Crystal	System	Theory	Remark	Maximum penetration depth of Xe below the topmost surface atom (negative if above it) [Å]	Minimum projectile–Pt separation during the impact [Å]	Highest single-atom platinum recoil energy in the target [eV]
bare Pt(111)	one impact of a neutral 6.8 eV Xe atom, incident at 30° from the normal, on a line that passes 0.83 Å from Pt at the top and 1.94 Å from Pt at the top, slab at 0 K	r2SCAN molecular dynamics	one trajectory, not a mean	-1.74	2.11	2.63